First-principles data

Task: estimate the PBE+D3(BJ) result for VSe2 (P-3m1) (remark: not the ground state).
Answer: DOS within ~0.2 eV of EF 0.687 states/eV per atom, mean Fermi speed 3.269 10⁵ m/s, spin polarization around the Fermi energy -0.12 % and max. atomic spin moment ms 0.401 μB

Q: What does GGA-PBE give for a neutral Ge vacancy defect in a sheet of ordered Sn0.5Ge0.5C (32-atom cell, from the pure elements) (remark: doubtful: it includes the strain energy of another functional's geometry)?
A: The formation energy E_f is 6.94 eV.

Task: estimate the GGA-PBE result for Ag2As2S3Te3 (Cm).
Answer: average volume per atom 30.7 Å³/atom

Task: estimate the DFT-LDA result for the CaZrS3(010) surface (Pnma) (7.4 Å film) (remark: doubtful: it includes the strain energy of another functional's geometry).
Answer: surface energy per unit area 0.86 J m-2

Q: What does PBE+D3(BJ) give for a sheet of VSnSe4 (P2/m) (1 layer)?
A: The DOS within ~0.2 eV of EF is 0.502 states/eV per atom, the spin polarization around the Fermi energy is 62.60 % and the max. atomic spin moment ms is 0.960 μB.

Task: estimate the GGA-PBE result for AlInO3 (R3c).
Answer: bulk modulus K 168 GPa

Q: What does PET-OMat-S (machine-learned potential) give for neutral antisite Ti on the Zr sublattice in ZrTiN (Pmn21) (24-atom cell, from the pure elements)?
A: The formation energy E_f is -0.01 eV.

Task: estimate the GGA-PBE result for zinc-blende Sn0.5Ge0.5.
Answer: average volume per atom 30.0 Å³/atom